{"formula": "monoclinic Mn4CuAgGa2", "sg": "Pm", "xc": "r2SCAN", "remark": "doubtful: the run may have ended in a false, metastable or unconverged electronic or spin state", "average distance from the Mn site to its 14 nearest neighbors [angstrom]": 2.656}